Q: What does GGA-PBEsol give for F diffusion along the Σ5 (001) twist grain boundary in bcc Mo (remark: the same calculation in r2SCAN missed its lab check)?
A: The diffusion barrier of interstitial F along [310] is 0.63 eV and the diffusion barrier of interstitial F along [-130] is 0.63 eV.